When triclinic Ni3Mn2Sb(PO4)6 [P1, No. 1] is calculated with r2SCAN+U, the ⟨V_Bader⟩(Ni) is 8.5 Å^3, the ⟨V_Bader⟩(Mn) is 9.4 Å^3, the ⟨V_Bader⟩(Sb) is 8.8 Å^3, the ⟨V_Bader⟩(P) is 2.9 Å^3 and the ⟨V_Bader⟩(O) is 14.8 Å^3.